Computed values

r2SCAN+U predicts that F₆VZn in P1̄ has a volume of 12.3 Å³/atom.

DFT (r2SCAN) gives BaNiS₂ in Cmcm an electron mass (along c) of 0.48 m_e, an electron mass (along a) of 0.69 m_e and an electron mass (along b) of 1.2 m_e.

DFT (r2SCAN) gives AmMo₂NaO₈ in I4̄ a site moments (Am) of 5.50 μB.

DFT (r2SCAN) predicts that La₄RuZn₂ in C2/m has an electrons per atom (filled shells, La 5d) of 2.4, a band centre from the Fermi level (filled shells, La 5d) of -1.48 eV, an electrons per atom (filled shells, La 4f) of 0.2, a band centre from the Fermi level (filled shells, La 4f) of -1.36 eV, an electrons per atom (filled shells, Ru 4d) of 7.3 and a band centre from the Fermi level (filled shells, Ru 4d) of -2.10 eV.

DFT (r2SCAN) predicts that Ca₄InN₂Sn in Amm2 has a states at the Fermi level per eV per atom of its element (Ca 3d) of 0.083, a states at the Fermi level per eV per atom of its element (In 5s) of 0.063, a states at the Fermi level per eV per atom of its element (In 5p) of 0.33, a states at the Fermi level per eV per atom of its element (Sn 5s) of 0.029, a states at the Fermi level per eV per atom of its element (Sn 5p) of 0.52 and a states at the Fermi level per eV per atom of its element (N 2p) of 0.12.

DFT (r2SCAN) predicts that In₃S₈Sc₃Ti in R3̄m has a states at the Fermi level of 0.024 per eV per atom.

DFT (r2SCAN) predicts that Ba₈O₂₄Sb₄Zr₃ in I4/mmm has a gap slope with pressure of 59.5 meV/GPa, a computed gap slope with log volume of -8.23 eV and a hydrostatic bulk modulus of 138 GPa.

hybrid DFT (HSE06) gives CaCs₃F₉Sr₂ in P3̄m1 a computed band gap of 8.66 eV.